DFT results

Compound & Space group & Functional & Average volume per atom [Å³/atom] \\
\hline
Sn₃CdTe₄ (tin cadmium telluride) & Cmmm & PET-OMAD-S (machine-learned potential) & 29.8 \\
Mo3WSb6 & Cm & DFT (PBEsol) & 20.7 \\